DFT results

compound & space group & system & method & remark & result \\
\hline
Co3Si & I4/mcm & (101) surface, 6.0 Å film & PBEsol & - & average nearest-neighbor distance 2.381 Å; slab thickness d between the centres of the outermost atoms 3.966 Å; minimum atomic pair distance r$_{min}$ 2.379 Å \\
MoCo3Si5 & I-4m2 & neutral Mo-on-Si antisite (site 3 of 3), 36-atom cell, from the pure elements & r2SCAN & - & E$_f$ 1.31 eV \\
Ba4SrZn5 & P4/mmm & (110) surface, 11.2 Å film & HSE06 & doubtful: it includes the strain energy of another functional's geometry & specific surface energy 0.44 J m⁻² \\
LiSr$_3$TaO$_6$ & R-3c & neutral Ta vacancy defect, supercell of 44 atoms & AM05 & - & total magnetic moment per cell 5 μB; maximum local spin moment 0.479 μB \\